Computed values

At the AM05 level, tetragonal Mg₂ZnY₂Mn (I4mm, tetragonal) (remark: doubtful: it includes the strain energy of another functional's geometry) shows a ΔE_mix vs. P4/mmm Mg₃Y₂Mn and P4/mmm Zn₃Y₂Mn of 19.13 meV per atom.
At the AM05 level, tetragonal Mg₃Zn₃Y₄Mn₂ (I4/mmm, tetragonal) (remark: doubtful: it includes the strain energy of another functional's geometry) shows a ΔE_mix vs. P4/mmm Mg₃Y₂Mn and P4/mmm Zn₃Y₂Mn of 33.74 meV per atom.